HSEsol run on SrHgO2, (11-20) thin film, about 12 Å thick, with Mg for the outermost Hg finished: theoretical lowest direct band-gap energy E_dir = 3.567 eV
MACE-MPA-0 (machine-learned potential) run on BaMg11Zn (No. 12), neutral Mg_i, 52-atom cell, from the pure elements finished: formation energy E_f = 1.2 eV
HISS+SOC run on ScHfIrPd(110) surface (No. 216), 9.2 Å film finished: work function Φ = 3.9 eV
r²SCAN run on Y3PtZn3Si2(10-10) surface (No. 189), 5.9 Å film (remark: doubtful) finished: N(E) within ~0.2 eV of E_F = 0.436 states/eV per atom
HSE run on In4P2AsSb (No. 156), Ge_In (next to 3 P and 1 Sb), 1 in 16 (remark: doubtful) finished: total spin magnetic moment of the cell = 0.000 Bohr magnetons, highest spin moment of any atom = 0.000 Bohr magnetons
HSE run on Cs2MoOBr5 (I4mm), (100) surface, 15.0 Å film finished: theoretical energy gap = 2.5 eV
GGA-PBEsol run on PdIn (No. 221), Nb_In, 1 in 16 finished: substitution energy = 1.3 eV
r2SCAN+rVV10 run on TaMo3S4Te4 (Pm), I substituting for Te (site 3 of 4), 1 in 8 finished: cell parameter a = 5.831 Å, b-axis lattice constant = 3.401 Å, lattice constant c = 13.60 Å, average bond length at the dopant site (3 nearest neighbors) = 2.783 Å, volume change per atom = 0.260 %
r2SCAN+SOC run on Ca6AuAg (No. 139), neutral Ar_i, 32-atom cell finished: N(E) within ~0.4 eV of E_F = 0.804 states/eV per atom
r²SCAN run on LiTiTe2(10-10) surface (No. 164), 10.1 Å film finished: N(E) within ~0.2 eV of E_F = 0.330 states/eV per atom, spin polarization P close to the Fermi level = 99.03 %, highest spin moment of any atom = 1.306 Bohr magnetons
HSE run on ScVAs2O8 (C2/m) finished: theoretical energy gap = 3.3 eV
r2SCAN+D3(BJ) run on In2Ga2S3Se (Cm) finished: electron effective mass = 0.19 m₀
MACE-MPA-0 (machine-learned potential) run on Zr3SnSi (No. 65) finished: incompressibility = 111 GPa
HSE run on Rb2CaBr4 (C2/m), Se substituting for Br (next to 2 Ca), 1 in 20 (remark: doubtful: two programs disagree under PBEsol) finished: highest spin moment of any atom = 0.724 Bohr magnetons
DFT-LDA run on Y4Zn3Al (R-3m) (remark: doubtful: it includes the strain energy of another functional's geometry) finished: E_form = -0.4 eV/atom
GGA-PBEsol run on InSb5Se4Te5, neutral Sb-on-Se antisite (site 1 of 4) in a sheet, 30-atom cell, from the pure elements finished: formation energy E_f = 1.0 eV
HISS run on Cs2OsO2Cl4(100) surface (No. 139), 14.4 Å film finished: theoretical energy gap = 4.0 eV
SevenNet-0 (machine-learned potential) run on MnFe3Co2Ni4 (No. 25) finished: S-wave velocity of the polycrystalline material = 2.675 km/s, elastic Debye temperature θ_D = 402.7 K
GGA-PBEsol run on Sc3Te4 (Cmmm), neutral Te-on-Sc antisite (site 2 of 2), 28-atom cell, Sc-rich finished: formation energy E_f = 5.6 eV
r2SCAN+D3(BJ) run on TiSn4S8Se2 (No. 12), two-dimensional (2D) nanosheet, 1 layer finished: mean NN distance = 2.549 Å, vertical height h between the lowest and highest atoms = 3.367 Å, cell parameter a = 3.639 Å, b-axis lattice constant = 31.74 Å
HSE run on ZrVS4 (Pc) finished: highest spin moment of any atom = 1.483 Bohr magnetons
HSE run on LaSb2(100) surface (No. 129), 4.5 Å film (remark: doubtful: it includes the strain energy of another functional's geometry) finished: surface energy per unit area = 0.7 J/m²
HSE run on Ag2Cu3, (101) film, about 8 Å thick finished: theoretical energy gap = 0.0 eV
SevenNet-l3i5 (machine-learned potential) run on Ti5TaN6(010) surface (No. 12), 13.5 Å film finished: surface energy per unit area = 2.4 J/m²
r²SCAN run on AlBN2(11-20) surface (No. 160), 7.1 Å film finished: surface energy per unit area = 1.5 J/m²
vdW-DF-cx run on Hf2MoPd(110) surface (No. 123), 7.0 Å film finished: work function Φ = 4.0 eV
GGA-PBEsol run on Ti2GaC MAX phase (P63/mmc), Se substituting for C, 1 in 8 finished: N(E) within ~0.4 eV of E_F = 0.425 states/eV per atom
r²SCAN run on V3Mo4 (No. 148), neutral v_V, 28-atom cell finished: N(E) within ~0.4 eV of E_F = 0.789 states/eV per atom
HSE run on Cd3SeTe2 (No. 9) finished: theoretical energy gap = 1.4 eV
BEEF-vdW run on Fe2TlS2(100) surface (No. 139), 3.6 Å film (remark: doubtful) finished: N(E) within ~0.2 eV of E_F = 0.855 states/eV per atom
HSE run on Ba2SrS3, (100) thin film, about 11 Å thick ({110} on the underlying cubic axes) finished: theoretical lowest direct band-gap energy E_dir = 2.676 eV
PET-OMat-S (machine-learned potential) run on Nb2Co7 (C2/m), (001) surface, 17.5 Å film (remark: doubtful) finished: surface energy per unit area = 2.4 J/m²